[DFT (r2SCAN)] ordered ScTe0.5S0.5 (P6_3/mmc): L* = 72, CIELAB a* = -1, colour coordinate b* = 17, CIE 1976 a,b chroma = 17